DFT results

AgBiS2(11-20) [No. 166] (4.0 Å thick film) was studied in LDA, where its ionization potential equals 4.77 eV.

RhCo(11-20) [No. 187] (4.0 Å thick film) was studied in PBE, where its work function equals 4.48 eV.

Within PW91, TiSiN2O(010) [No. 9] (11.6 Å thick film) is found to have an ionization potential of 5.04 eV.

Within PBE+D3(BJ), Ga4Se3S [P3m1] is found to have a lattice constant a of 3.740 Å and a lattice constant c of 15.74 Å.

TlInP2(11-20) [No. 160] (6.4 Å thick film) was studied in PBE, where its electron affinity equals 4.43 eV.

A sheet of Sn3GeO4 [I4mm] (1 layer) was studied in HSE06@PBE, where its calculated band gap equals 3.76 eV.

Within PBEsol, Ca4SeS3 [No. 221] is found to have an elastic Debye temperature of 421.9 K.

Within r²SCAN, NaCl-type BaSe(001) (6.7 Å thick film) is found to have a surface energy of 0.33 J/m².